DFT results

Formula, Case, Theory, Remark, "EB (bound if positive) relative to 3 separate interstitial H atoms at 4.7 Å in a-InGaZnO4, for EF = E_midgap(a-InGaZnO4) [eV]"
Ga vacancy with added 3 H near the interface of amorphous Al2O3 on amorphous InGaZnO4, "in the amorphous InGaZnO4, 2.2 Å away from interface 1", HSE06, one site in one model; includes a wider rearrangement of the stack; not checked against measurements, -0.29